compound; symmetry; theory; bulk modulus [GPa]
AlH2P3O10; P21/c; r2SCAN; 43
Nb3Zn; Pm-3n; r2SCAN; 167
La6Ge2AsS3; C2/m; r2SCAN+rVV10; 71
C14H20CoN10O8; P-1; r2SCAN+rVV10; 28
Mn2Pt3Cu; Pmmm; r2SCAN; 190
NH4BAsO4F; Cc; r2SCAN+rVV10; 42
BaIr2In2; I4/mmm; r2SCAN; 99
Sc2CrSbO8; Cmmm; r2SCAN+U; 200
TaNi4Ag; F-43m; r2SCAN; 225
MgAg4Zn4; I4/mmm; r2SCAN; 94
Ba3Au2Al2; Immm; r2SCAN; 36
HfSnBi; P4/nmm; r2SCAN+rVV10; 92
Cs2AlP3O10; P21/c; r2SCAN; 31
YRh4Ge6; I-42m; r2SCAN; 147
cubic double perovskite Ba2CaMoO6; -; r2SCAN; 123
Pu2C3-type cerium sesquicarbide; -; r2SCAN; 122